DFT results

According to r2SCAN+rVV10, antipolar orthorhombic (Pbca) ZrO2 with Ge on 6.25% of the cation sites and uncompensated vacancies on 1.56% of the O sites (stress-free, one quasi-random Zr30Ge2O63 cell) has a CN_eff(Ge) of 4.4, an average first-shell bond length of Ge of 1.968 Å, a CN_eff(Zr) of 6.7, an average first-shell bond length of Zr of 2.144 Å, a CN_eff(O) of 3.3 and an average first-shell bond length of O of 2.130 Å.